[HSE] CsCd4P2As (P4/mmm, #123): theoretical energy gap = 1.11 eV